Simulation summary

| formula | symmetry | method | result |
|---|---|---|---|
| Ni₂Ir₄W₅Mo | No. 8 | r²SCAN | smallest first-neighbour distance of nickel 2.612 angstrom; longest Ni bond length in the first coordination shell 2.781 angstrom |
| Ni₃Pt₄Co₃Mn₂ | No. 10 | PBEsol | smallest first-neighbour distance of nickel 2.547 angstrom; longest Ni bond length in the first coordination shell 2.693 angstrom |
| Ni3AgSn2Sb | Cm | r²SCAN | smallest first-neighbour distance of nickel 2.494 angstrom; longest Ni bond length in the first coordination shell 2.787 angstrom |
| Fe3Pt2Ni | C2/m | PBEsol | smallest first-neighbour distance of nickel 2.543 angstrom; longest Ni bond length in the first coordination shell 2.641 angstrom |
| FeCo2Pt4Ni | P2/m | PBEsol | smallest first-neighbour distance of nickel 2.627 angstrom; longest Ni bond length in the first coordination shell 2.671 angstrom |
| WNiO₄ | No. 13 | r²SCAN | smallest first-neighbour distance of nickel 2.033 angstrom; longest Ni bond length in the first coordination shell 2.064 angstrom |
| Ni₂Pt₅Co₂Pd | No. 10 | r²SCAN | smallest first-neighbour distance of nickel 2.635 angstrom; longest Ni bond length in the first coordination shell 2.778 angstrom |
| Ti5Pd2NiSi8 | Pm | r²SCAN | smallest first-neighbour distance of nickel 2.421 angstrom; longest Ni bond length in the first coordination shell 2.479 angstrom |
| Ni₃ZrGe₂Si₂ | No. 6 | r²SCAN | smallest first-neighbour distance of nickel 2.221 angstrom |
| Ni₃S | No. 12 | r²SCAN | smallest first-neighbour distance of nickel 2.167 angstrom; longest Ni bond length in the first coordination shell 2.578 angstrom |
| NiGe2 | C2/m | r²SCAN | smallest first-neighbour distance of nickel 2.407 angstrom; longest Ni bond length in the first coordination shell 2.607 angstrom |
| Ni₁₀Mg₂As₃P | No. 5 | r²SCAN | smallest first-neighbour distance of nickel 2.168 angstrom; longest Ni bond length in the first coordination shell 2.765 angstrom |
| NiIrZr₂Ge₄ | No. 6 | r²SCAN | smallest first-neighbour distance of nickel 2.417 angstrom; longest Ni bond length in the first coordination shell 2.467 angstrom |
| PtNiTe₁₀ | No. 12 | r²SCAN | smallest first-neighbour distance of nickel 2.602 angstrom; longest Ni bond length in the first coordination shell 2.647 angstrom |